Computed values

crystal & space group & method & result \\
\hline
intermetallic Ca2Pt4Ga3Sn & P-4m2 & r2SCAN & K/G 3.38 \\
Sn2Ge4Te7 & R-3m & r2SCAN+rVV10 & K/G 2.47 \\
titanium platinum oxide Ti3PtO & I4/mcm & r2SCAN & K/G 4.05 \\
yttrium cobalt hydride YCo3H2 & R-3m & r2SCAN & K/G 3.44 \\
indium chromium telluride In2CrTe4 & P-3m1 & r2SCAN+rVV10 & K/G 2.72 \\
intermetallic Nb6AlSn & Pm-3 & r2SCAN & K/G 2.64; shear sound velocity 2.80 km/s; average elastic wave velocity v_m 3.14 km/s; Debye temperature (Θ_D) 356 K \\
intermetallic Ca8Zn2Al & Immm & r2SCAN & K/G 1.86 \\
yttrium platinum gallium silicide Y2Pt3GaSi4 & P-4m2 & r2SCAN & K/G 4.15 \\
lanthanum nickel antimonide La2NiSb4 & P-4m2 & r2SCAN+rVV10 & K/G 2.75; shear sound velocity 1.90 km/s; average elastic wave velocity v_m 2.13 km/s; Debye temperature (Θ_D) 211 K \\
intermetallic Hf2FeIr & P4/mmm & r2SCAN & K/G 2.58 \\
intermetallic Sc2FeIn & P4/mmm & r2SCAN & K/G 1.92 \\
manganese(IV) sulfate & P-1 & r2SCAN+U+rVV10 & K/G 1.30; speed of longitudinal sound waves 5.03 km/s; shear sound velocity 3.10 km/s; average elastic wave velocity v_m 3.42 km/s; Debye temperature (Θ_D) 449 K; theoretical minimum κ_L 1.2 W/mK \\